First-principles data

| crystal | symmetry | case | functional | remark | shortest distance between the two Cd atoms [Å] |
|---|---|---|---|---|---|
| CdPd7Si4 | Cm | middle pair | r2SCAN | doubtful: the cells may differ in a second way, such as a distortion that only some of them made, so their differences needn't come from the stated change | 3.392 |